Simulation summary

compound  symmetry  system  functional  remark  directional harmonic mean hole mass ⟨1/m_h*⟩⁻¹ [m₀]
H6InGaN2F6  Cm  +2% biaxial strain in the (001) plane, other dimensions held  PBEsol  doubtful  4.405